1. β-Si3N4(0001) with 6.0 OH and 6.0 NH per nm², carrying the product of O-H* + Ru(tmm)(CO)3 → O-Ru(CO)3(tmm·H)*, reaction Ru(CO)3(tmm·H)* + H2 → Ru(CO)2(tmm·H)(H2)* + CO, 1.50 nm² of surface per supercell: r2SCAN+rVV10 (remark: the slab has a lower form) length of the new Ru-H bond in the product 1.77 Å